First-principles data

## Ge dangling bond (backed by two Ge and one O) with P in place of the Ge near the interface of SiO2 on Ge(001), distance from interface 1 into the Ge: 0.6 Å
DFT-HSE06 results
remark: one site in one model
net spin polarization N↑ − N↓ in charge state 0: 0.00 μ_B
d(P–O), shortest bond of the P atom, q = 0: 1.613 Å
atomic charge of P in the intrinsic atomic orbital basis, charge state 0: 0.48 e